Calculated properties

formula, space group, method, energy relative to the composition-weighted average of TiPtGe and TiPdGe in their F-43m forms [meV/atom]
Ti4Pd3PtGe4, #215, rev-vdW-DF2, 0.928